We ran HSE06 on polar orthorhombic Hf₀.₅Zr₀.₅O₂ whose cation sites are 6.25% La and 6.25% Gd, with 3.12% of the O sites vacant to compensate (stress-free, one quasi-random Hf14Zr14La2Gd2O62 cell, single domain, axis 1 the long one and 3 along the polarization as counted from fluorite) (remark: not checked against measurements) and found that its piezoelectric tensor component e33 is -0.75 C m⁻², its piezoelectric tensor component e31 is -0.79 C m⁻², its piezoelectric tensor component e32 is -0.98 C m⁻², its piezoelectric tensor component e15 is 0.05 C m⁻² and its piezoelectric tensor component e24 is 0.60 C m⁻². When wurtzite Al0.67Sc0.33N with Mg on 2.08% of the cation sites and Si on 2.08% of the cation sites (stress-free, one quasi-random Al30Sc16SiMgN48 cell, single domain) is calculated with r²SCAN+rVV10 (remark: not checked against measurements), the piezoelectric tensor component e33 is 2.51 C m⁻², the piezoelectric tensor component e31 is -0.73 C m⁻², the piezoelectric tensor component e15 is -0.25 C m⁻² and the clamped-film piezoelectric coefficient e31,f is -2.33 C m⁻². When polar o-HfO₂ co-doped on the cation sublattice with Ca (3.12%) and Ta (6.25%) (stress-free, one quasi-random Hf29Ta2CaO64 cell, single domain, axis 1 the long one and 3 along the polarization as counted from fluorite) is calculated with GGA-PBEsol (remark: not checked against measurements), the piezoelectric tensor component e33 is -1.30 C m⁻², the piezoelectric tensor component e31 is -1.60 C m⁻², the piezoelectric tensor component e32 is -1.39 C m⁻², the piezoelectric tensor component e15 is -0.22 C m⁻² and the piezoelectric tensor component e24 is 0.71 C m⁻². When polar o-HfO₂ co-doped on the cation sublattice with Ca (3.12%) and W (3.12%) (stress-free, one quasi-random Hf30CaWO64 cell, single domain, axis 1 the long one and 3 along the polarization as counted from fluorite) is calculated with r²SCAN+rVV10 (remark: not checked against measurements), the piezoelectric tensor component e33 is -1.43 C m⁻², the piezoelectric tensor component e31 is -1.88 C m⁻², the piezoelectric tensor component e32 is -1.50 C m⁻², the piezoelectric tensor component e15 is -0.26 C m⁻² and the piezoelectric tensor component e24 is 0.64 C m⁻². When wurtzite ZnS containing 4.17 at.% cadmium relative to total cations (stress-free, one quasi-random Zn46Cd2S48 cell, single domain) is calculated with LDA (remark: not checked against measurements), the piezoelectric tensor component e33 is 0.21 C m⁻², the piezoelectric tensor component e31 is -0.17 C m⁻², the piezoelectric tensor component e15 is -0.11 C m⁻² and the clamped-film piezoelectric coefficient e31,f is -0.24 C m⁻². We ran r²SCAN+rVV10 on polar orthorhombic (Pca21) Hf0.5Zr0.5O2 with C on 1.56% of the anion sites and compensating vacancies on 1.56% of the O sites (stress-free, one quasi-random Hf16Zr16CO62 cell, single domain, axis 1 the long one and 3 along the polarization as counted from fluorite) (remark: not checked against measurements) and found that its piezoelectric tensor component e33 is -1.11 C m⁻², its piezoelectric tensor component e31 is -1.34 C m⁻², its piezoelectric tensor component e32 is -1.37 C m⁻², its piezoelectric tensor component e15 is -0.16 C m⁻² and its piezoelectric tensor component e24 is 0.79 C m⁻². We ran LDA on polar orthorhombic (Pca21) HfO₂ with Gd on 12.5% of the cation sites and compensating vacancies on 3.12% of the O sites ((111) film at 0% biaxial strain, one quasi-random Hf28Gd4O62 cell, single domain, axis 1 the long one and 3 along the polarization as counted from fluorite) (remark: not checked against measurements) and found that its piezoelectric tensor component e33 is -0.81 C m⁻², its piezoelectric tensor component e31 is 0.05 C m⁻², its piezoelectric tensor component e32 is -0.95 C m⁻², its piezoelectric tensor component e15 is 0.31 C m⁻² and its piezoelectric tensor component e24 is 0.78 C m⁻². When polar o-Hf₀.₅Zr₀.₅O₂ co-doped on the cation sublattice with Sc (9.38%) and V (9.38%) (stress-free, one quasi-random Hf13Zr13Sc3V3O64 cell, single domain, axis 1 the long one and 3 along the polarization as counted from fluorite) is calculated with GGA-PBEsol (remark: not checked against measurements; functionals disagree widely), the piezoelectric tensor component e33 is -1.28 C m⁻². When polar o-Hf₀.₅Zr₀.₅O₂ co-doped on the cation sublattice with Ca (3.12%) and Ta (6.25%) (stress-free, one quasi-random Zr15Hf14Ta2CaO64 cell, single domain, axis 1 the long one and 3 along the polarization as counted from fluorite) is calculated with LDA (remark: not checked against measurements), the piezoelectric tensor component e33 is -1.57 C m⁻², the piezoelectric tensor component e31 is -1.26 C m⁻², the piezoelectric tensor component e32 is -1.50 C m⁻², the piezoelectric tensor component e15 is -0.15 C m⁻² and the piezoelectric tensor component e24 is 0.77 C m⁻². We ran r²SCAN+rVV10 on wurtzite ZnS with Mg on 25% of the cation sites (stress-free, one quasi-random Zn36Mg12S48 cell, single domain) (remark: not checked against measurements) and found that its piezoelectric tensor component e33 is 0.34 C m⁻², its piezoelectric tensor component e31 is -0.20 C m⁻², its piezoelectric tensor component e15 is -0.16 C m⁻² and its clamped-film piezoelectric coefficient e31,f is -0.32 C m⁻². We ran GGA-PBEsol on polar o-HfO₂ co-doped on the cation sublattice with Sr (6.25%) and Ta (12.5%) (stress-free, one quasi-random Hf26Ta4Sr2O64 cell, single domain, axis 1 the long one and 3 along the polarization as counted from fluorite) (remark: not checked against measurements) and found that its piezoelectric tensor component e33 is -1.09 C m⁻², its piezoelectric tensor component e31 is -1.95 C m⁻², its piezoelectric tensor component e32 is -1.56 C m⁻², its piezoelectric tensor component e15 is -0.17 C m⁻² and its piezoelectric tensor component e24 is 0.84 C m⁻².